Calculated properties

We ran r²SCAN+rVV10 on a cobalt(0001) coating on Ti-terminated lead titanate (100) and found that its spacing is 1.88 Å.
When a palladium(111) coating on corundum-structured alumina(01−12) is calculated with r²SCAN+rVV10, the spacing is 2.07 Å.
We ran r²SCAN+rVV10 on a niobium(110) coating on magnesium oxide (110) and found that its spacing is 2.19 Å.
When a zinc(0001) coating on rutile-structured titanium dioxide (100) is calculated with r²SCAN+rVV10, the spacing is 2.51 Å.
We ran r²SCAN+rVV10 on Ni(111) on YOF(0001) (rhombohedral oxyfluoride structure) and found that its spacing is 2.24 Å.
When a silver(001) coating on potassium tantalate (110) is calculated with r²SCAN+rVV10, the spacing is 2.12 Å.
We ran r²SCAN+rVV10 on Pd(111) on CdF2(111) (fluorite structure) and found that its spacing is 2.29 Å.
We ran r²SCAN+rVV10 on an iridium(001) coating on barium sulfate (001) and found that its spacing is 2.16 Å.